DFT results

- MoS2 (molybdenum disulfide) (P63/mmc), niobium at the molybdenum position, at the allowed chemical potentials that minimize its formation energy: r2SCAN+rVV10 with HSE06 band edges (remark: further charges may be stable; The perfect crystal gains by a distortion that a defect or a carrier set off in another calculation, so it is probably unstable at 0 K, and these numbers are for the undistorted form) defect formation enthalpy with the Fermi energy at midgap -0.01 eV
- rock-salt lead sulfide, lead monovacancy, at the allowed chemical potentials that minimize its formation energy: r2SCAN+rVV10 with HSE06 band edges defect formation enthalpy with the Fermi energy at midgap -0.04 eV
- Cd4ZnS5 (R3m), Cr on Zn's site: r2SCAN with HSE06 band edges (remark: further charges may be stable) number of unpaired spins in charge state +2 2, number of unpaired spins in charge state +1 3, number of unpaired spins in charge state 0 4
- SrLa3Cr4O12 (Cm), (001) surface plane, outermost layer SrLaO2, subsurface O: r²SCAN workfunction 2.35 eV
- Cd4Te3Se (P-43m), lithium at the cadmium position, at the allowed chemical potentials that minimize its formation energy: r2SCAN+rVV10 with HSE06 band edges defect formation enthalpy with the Fermi energy at midgap 0.42 eV
- CsSmS2 (R-3m), (10-14) surface plane, outermost layer S, subsurface CsSm: r2SCAN+rVV10 (remark: 4f levels left out) theoretical band gap energy at the crystal face 2.22 eV
- celestine (strontium sulfate) (Pnma), lithium at the strontium position: r2SCAN with HSE06 band edges (remark: further charges may be stable) ZPL of the conduction-band-to-defect transition (initial charge state 0) 6.44 eV, lattice relaxation energy for electron capture by the 0 charge state 1.59 eV, average phonon energy for electron capture in charge state 0 76 meV, lower limit of the Huang-Rhys parameter for electron capture at q = 0 21.0, classical NMP barrier (e⁻ capture, initial charge state 0) 3.71 eV, peak emission energy E_em for electron capture at charge 0 (if radiative) 4.85 eV
- AgCuGa2Se4 (I-4), nitrogen at the selenium position: HSE E(-/0) - E_VBM 0.15 eV, E_CBM - E(-/0) 1.16 eV
- Si2N2O (Cmc21), Al on Si's site next to P on Si's site: r²SCAN metastable E(-/0) - E_VBM 5.41 eV, metastable E(2-/-) - E_VBM 3.93 eV
- La2Zn2O5 (Pnma), (100) surface plane, outermost layer 2 O, subsurface O: r²SCAN surface formation energy 0.86 J/m²
- wurtzite AlN (P63mc), O on N's site next to a vacancy of N: HSE (remark: shallow levels aren't counted) min. stable charge state -2 e
- Cu3Au-type NaPb3, (100) surface plane, outermost layer 2 Pb, subsurface NaPb and, on the other side, outermost layer NaPb, subsurface 2 Pb: r²SCAN averaged surface energy E_surf 0.34 J/m², average isotropic surface stress (positive = tensile) 1.4 N/m
- Cu2Zn0.25Fe0.75SnS4 (I-42m), substitutionally disordered alloy: r²SCAN average sphere-integrated spin moment magnitude per Fe atom 3.22 Bohr magnetons
- 1T-zirconium disulfide, fluorine at the sulfur position, at the allowed chemical potentials that minimize its formation energy: r2SCAN+rVV10 with HSE06 band edges (remark: further charges may be stable) formation energy at the VBM for charge state +1 -0.52 eV, formation energy at the VBM for charge state 0 1.14 eV
- Na3Ca3AlP4 (P63mc), (10-10) surface plane, outermost layer Ca, subsurface 2 Na: r²SCAN surface formation energy 0.55 J/m²
- MgZnTe2 (P-4m2), aluminum at the magnesium position: r2SCAN+rVV10 with HSE06 band edges (remark: further charges may be stable) E(-/+) - E_VBM 2.47 eV, E_CBM - E(-/+) 0.08 eV
- W3TeO12 (P1), (100) surface plane, outermost layer 2 O, subsurface O and WTe, from the bulk band edges: HSE electron affinity (EA) 7.11 eV
- hexagonal perovskite Ba5Ta4O15: r²SCAN minimum Ta–O interatomic distance 1.85 Å, minimum Ba–O interatomic distance 2.68 Å
- alpha-quartz germanium dioxide (P3121), oxygen divacancy (V_O–V_O): HSE (remark: v_O–v_O(+4) may not be converged) binding energy E_b (> 0 is attractive) for Fermi level at the host's own trapped hole's level 0.07 eV
- Fe3Co4Ge (P4/mmm), (001) surface plane, outermost layer half a layer of FeGe, subsurface 2 Co: r²SCAN perpendicular relaxation of the outermost iron atoms away from the slab's central plane -0.15 Å, perpendicular relaxation of the outermost germanium atoms away from the slab's central plane -0.12 Å
- Sr3Te2S (I4/mmm), nitrogen at the sulfur position, at the allowed chemical potentials that minimize its formation energy: r2SCAN+rVV10 with HSE06 band edges defect formation enthalpy with the Fermi energy at midgap 1.66 eV
- Bi2Te3 (bismuth telluride) (R3m): HSE theoretical monolayer band gap 1.34 eV
- CaF2 (Fm-3m), O on F's site next to a vacancy of F: HSE binding energy E_b (> 0 is attractive) for E_F at midgap 0.66 eV, binding energy E_b (> 0 is attractive) for E_F at the CBM -0.59 eV, binding energy E_b (> 0 is attractive) for neutral pair from neutral constituents 4.13 eV
- Ho2Ni2Pb (Cmmm), (001) surface plane, outermost layer half a layer of Ho, subsurface Ni2Pb: r²SCAN workfunction 3.22 eV